DFT results

When t-selenium is calculated with r²SCAN + spin-orbit coupling (remark: The undoped crystal's own electrons and holes change the coefficient by 10 μV/K or more up to 10¹⁸ per cm³ at 900 K, and the second set's often at heavier doping and lower temperature too. Those values hang on the gap, and on giving electrons and holes the same relaxation time. r2SCAN usually makes a gap too narrow. HSE06 gives these bands a gap of 1.54 eV), the undoped carriers of each sign (600 K) is 3.3e+15 per cm³ and the undoped carriers of each sign (900 K) is 2e+17 per cm³.